Calculated properties

1. thallium silver telluride (TlAgTe2) (P4/nmm, #129): r2SCAN+rVV10 density 8.02 g/cm³, energy above competing phases -4 meV/atom, cohesive energy 2.82 eV/atom, states at Fermi level 0.41 per eV per atom
2. KVF3 (P63/m): DFT (PBE) density 3.00 g/cm³, energy above competing phases 122 meV/atom, cohesive energy 4.54 eV/atom
3. CeAl3C3 (P63/mmc): r2SCAN meta-GGA theoretical band gap 0.00 eV
4. YHfSbO6 (P-1, #2): DFT (PBEsol) volume 12.1 Å³/atom
5. scandium aluminum nitride (ScAl2N3) (Cmc21, #36): HSE06 hybrid DFT net magnetic moment 0.00 μB/atom
6. chromium titanium oxide (CrTiO3) (R32, #155): r2SCAN+rVV10 volume 9.9 Å³/atom
7. Fe2VO4 (Pmma): r2SCAN meta-GGA theoretical band gap 0.00 eV
8. lanthanum actinium iron oxide (LaAc3Fe4O12) (P42/nmc, #137): HSE06 hybrid DFT density 8.19 g/cm³
9. MnFeO3(OH) (Pmn21): r2SCAN+U largest atomic moment 3.93 μB, magnetisation 0.00 T, lead of parallel spins over the best other order -60 meV per magnetic atom
10. Ba(OH)2·H2O (Pnn2, #34): r2SCAN+rVV10 net magnetic moment 0.00 μB/atom
11. lithium barium lead fluoride (Li2BaPbF6) (I4mm, #107): DFT (PBEsol) density 6.37 g/cm³
12. CoMnFeRuO6 (R3): r2SCAN+U largest atomic moment 3.94 μB, magnetisation 0.00 T, lead of parallel spins over the best other order -15.5 meV per magnetic atom